DFT results

Calculations on BaMg2O7Ti2 in #44 with r2SCAN + spin-orbit coupling yield a magnitude of the valence-band spin splitting of 0.00 meV and a spin-splitting energy ΔE (CB) of 0.00 meV.
Calculations on clinopyroxene CaGe2MgO6 with r2SCAN yield a Bader volume averaged over Ca sites of 11.7 Å3, a Bader volume averaged over Mg sites of 4.6 Å3, a Bader volume averaged over Ge sites of 7.7 Å3 and a Bader volume averaged over O sites of 14.5 Å3.